Calculated properties

[r²SCAN] indium gallium oxide (amorphous, 1 In per 5 Ga), O atom (bonded to 3 Ga; 2.92 Å from the defect) at an O vacancy (charge 0; the missing O was bonded to 1 In and 2 Ga; nearest metals Ga at 1.3 Å, Ga at 1.8 Å, In at 2.4 Å, Ga at 3.3 Å and Ga at 3.6 Å) (remark: not checked against measurements; a learned potential made the glass; with the core hole its sign may differ): initial-state contribution to the O 1s binding energy shift from the average over O atoms in the defect-free film = 0.09 eV, ΔEB(O 1s, initial state) with respect to the same site in the defect-free cell = -0.20 eV
[rev-vdW-DF2//r2SCAN+rVV10] clean Co(0001), etch step CH3Cl(g) → CH3 (on 3 Co) + Cl (on 3 Co) (CH3Cl breaking its C-Cl bond), cell area 0.84 nm² (remark: not checked against measurements): energy of adsorption before the reaction step (negative if bound) = -0.46 eV, reaction energy from the separated reactants to the product = -2.11 eV
[harmonic transition-state theory on rev-vdW-DF2] N2H4* → 2 NH2* on CH2CHCH2-precovered Ru(0001) (2.9 CH2CHCH2/nm²), A = 1.02 nm² (remark: this method missed its lab check on clean surfaces' barriers; any barrier to entering the layer is left out): log10 of the reactive sticking probability at 300 °C, assuming no blocking by the layer = 0.0
[LDA on r2SCAN+rVV10 geometries] 180° domain wall on the (010) plane of Pca2_1 Zr0.964Si0.036O2, inverted tetragonal order, polar layers lined up across the wall, wall region of Pbca type, single disorder realization, 168 sites (remark: not checked against measurements; a lower form on the path isn't counted): wall energy = -10 mJ/m²
[LAK on r2SCAN geometries] indium zinc oxide (amorphous, 1 In per 2 Zn), In atom (bonded to 5 O; to 6 O without the defect; 2.19 Å from the defect) at an O vacancy (charge +2; the missing O was bonded to 3 In and 1 Zn; nearest metals In at 2.2 Å, Zn at 2.2 Å, In at 2.5 Å, In at 2.5 Å and Zn at 3.2 Å) (remark: such values missed their lab check, which had only other elements; a learned potential made the glass; includes a lasting rearrangement of the glass; the sign means little, as η is near 1): ¹¹⁵In C_Q = -252 MHz
[r2SCAN+rVV10] α-cristobalite SiO2(101) at 4.9 NH2/nm², etch step (*O)3Si(NH2) + HF(g) + H2O(g) → (*O)2SiF(NH2) + *OH + H2O(g) (HF breaking the Si-O back bond, with H2O as the proton's relay), in-plane cell area of 1.63 nm² (remark: the surface is metastable, as it has a lower form): zero-point energy term ΔZPE in the reaction barrier from the adsorbed state = -0.09 eV, zero-point energy correction to the TS energy with respect to the isolated reactants = 0.12 eV, vibrational zero-point term in the energy of co-adsorption of both unreacted molecules = 0.20 eV, zero-point energy correction to the reaction energy from separated reactants to separated products = 0.13 eV
[rev-vdW-DF2] Al(C2H5)3 on Al-terminated Al3Ta(110) with 5.7 Br atoms per nm² preadsorbed, A = 1.4 nm² (remark: an adsorbed state may be short-lived): shortest interfacial C–Al bond, adsorbate C to surface Al = 2.09 Å, longest Al-C bond length in the adsorbate = 2.33 Å, longest C–C bond in the adsorbed species = 1.54 Å
[HSE06 at r2SCAN's lattice] bixbyite In2O3 (Ia-3), Si on In's site next to Zn on In's site, charge 0, C1 symmetry, local vibrational mode: the 2nd highest of 4 found about its light atoms, mainly a stretch of O-Si (remark: its lab check passed, but had no case like this; the structure may be metastable in r2SCAN): harmonic frequency ω = 775 cm^-1
[PBE0-D3(BJ)/SMD//B3LYP-D4] aqueous Zr(OH)3-OZr(OH)3 + H3PO4 reaction (Zr–O cleavage, ZrO2 cluster model), 4 additional explicit water molecules, 1 M etchant, pathway in which the metal first binds the incoming group (remark: this method missed its lab check; includes the metal's uptake of water; the metal may hold too few waters; forms with a further bridge, which can be much lower, were left out): reactant-complex free energy at 25 °C, referenced to the free reactants = -97.5 kJ mol⁻¹, ΔG of TS1 for Zr-O bond formation at 25 °C with respect to the separate reactants = -63.7 kJ mol⁻¹, free-energy difference at 25 °C (first intermediate, with the bond intact and a non-water entering group attached to the metal, minus separated reactants) = -105.3 kJ mol⁻¹, second-intermediate free energy referenced to the free reactants (bond not yet broken, entering group other than water bonded to the metal, 25 °C) = -82.6 kJ mol⁻¹, relative Gibbs energy of TS3 (Zr-O scission, 25 °C, separated reactants = 0) = -57.7 kJ mol⁻¹, G_rel of the product complex (25 °C, reference: infinitely separated reactants) = -86.8 kJ mol⁻¹
[HISS] an O vacancy holding one H in amorphous In-Y oxide (In:Y = 5:1), mean over sites (remark: a learned potential made the glass; not checked against measurements; in r2SCAN it would probably ionise first at some sites): minimum barrier for a single hop converting M–H to hydroxyl, q = +1 = 1.33 eV, lowest Em for one H jump from metal to metal, charge +1 = 1.39 eV
[ωB97M-V/SMD//B3LYP-D4 with no outer waters] [WO3Cl2]³⁻(aq), TBP-5, doublet: W IAO atomic charge = 1.61 e, average intrinsic atomic orbital (IAO) charge per Cl ligand = -0.68 e, IAO charge q(O_oxo), mean per ligand = -1.09 e, W atomic spin density = 0.81
[harmonic transition-state theory on r2SCAN+rVV10//rev-vdW-DF2] the reaction CHCCH* → CHC* + CH* on Hf/N-terminated HfN(100) (remark: the same calculation in rev-vdW-DF2 missed its lab check on barriers; the saddle is mainly another motion than the bond's breaking): log10(k1/s⁻¹), forward step, T = 200 °C = -11.5, log10(k1/s⁻¹), forward step, T = 300 °C = -7.2, log10(k1/s⁻¹), forward step, T = 400 °C = -4.2, log₁₀(k_−1/s⁻¹), reverse step, per site with θ = 1 for each reacting adsorbate, T = 300 °C = 4.0
[B3LYP-D4/C-PCM] Ge(SiH3)3-OH in water, reactant, before attack at the bond written as a dash: Ge–O distance to the leaving group = 1.852 Å
[PBEsol ΔSCF on r2SCAN+rVV10 geometries] bare wurtzite ZnO(10-10), C atom (in C9H17N2Zr; bonded to 3 H and N; one of 4 alike) of the adsorbed product of the step ZrCp(NMe2)3 → Zr(C5H5)(NMe2)2* + NMe2*, coverage 0.75 per nm² (remark: not checked against measurements; the product may have lower forms): C 1s BE shift vs. C bonded to 3 H and N in ZrCp(NMe2)3(g) = -0.15 eV
[RPBE at r2SCAN's lattice] α-Al2O3 (R-3c), P on Al's site, charge -2, C3 symmetry, atom: the defect's P, with 3 O as neighbours: Einstein wavenumber ν̃_E in the stiffest direction with the remaining atoms held fixed = 378 cm^-1
[PBEsol] molybdenum cluster (n = 4) on a bare monoclinic-phase ZrO2(-111) substrate, adsorbed without reacting with the surface (remark: the same calculation in r2SCAN+rVV10 missed its lab check): relative energy of the upright or heaped isomer with respect to the flat-lying isomer = 0.29 eV